Simulation summary

Crystal  Space group  System  Theory  Result
KLiBe2Bi2  #164  -  DFT-PBEsol  V/N 22.8 Å^3/atom
NbAgRu  #194  on the lattice of NbCuAg  DFT (r2SCAN)  calculated bandgap 0.00 eV
CaCu2  #74  -  DFT-PBEsol  θD from the mean sound velocity 301.1 K
GaAsSe4  #112  -  DFT (r2SCAN)  average electron effective mass 0.86 m_0